Crystal  Space group  Case  Functional  Mean transverse normal strain [%]
tetragonal V5Ru2Fe  I4/mmm  +1% [001] uniaxial strain  r²SCAN  -0.261
tetragonal TaNbMn2Ni4  P4/mmm  -1% [001] uniaxial strain  r²SCAN  0.407
tetragonal BaCu2O2  I41/amd  +3% [001] uniaxial strain  HSE  -1.409
hexagonal Mo2Ga2C  P63/mmc  +1.6% [0001] uniaxial strain  r²SCAN  -0.599
hexagonal PbTe  P63/mmc  +1% [0001] uniaxial strain  HSE  -0.368
hcp Co  P63/mmc  -0.8% [1-100] uniaxial strain  GGA-PBEsol  0.235
tetragonal TiRh4ZnCdAl  P4mm  +1% [001] uniaxial strain  r²SCAN  -0.355
orthorhombic SiS2  Ibam  +1% [001] uniaxial strain  HSE06+D3  -0.092
ZrTe  P-6m2  +1.2% uniaxial strain along [11-20]  r²SCAN  -0.346
rhombohedral Ta5C3P2  R-3m  -3% [0001] uniaxial strain  r²SCAN  1.081
1T-ZrTe2  P-3m1  -0.8% uniaxial strain along [1-100]  r²SCAN+D3(BJ)  0.165
tetragonal TaPt2Ni  I4/mmm  +3% [001] uniaxial strain  r²SCAN  -1.001